Calculated properties

monoclinic HfO2(010) between W(110) electrodes, W atom (bonded to 10 W at 2.58 to 3.17 Å and 1 Hf at 2.92 Å; in the electrode's outer plane) in a stack; r²SCAN ΔSCF (remark: atoms' shifts narrowly missed their lab check; one small model of the interface); W 4f7/2 binding energy relative to the Fermi level, calibrated to one measured line 30.38 eV; ΔBE (W 4f, vs. electrode-interior mean) -0.65 eV
hydroxylated α-cristobalite SiO2(101) with 4.9 single silanols per nm², reaction O-MoCl4* + AlMe3 → O-MoMeCl3* + AlMe2Cl (ligand swap with a co-reactant; following O-H* + MoCl5 → O-MoCl4* + HCl; the grafted Mo is bonded to one O of the surface), in-plane supercell area 1.63 nm²; r²SCAN+rVV10; ZPE correction to the adsorption energy of the unreacted adsorbed state 0.09 eV; difference in zero-point energy between the separated products and the separated reactants (products minus reactants) 0.04 eV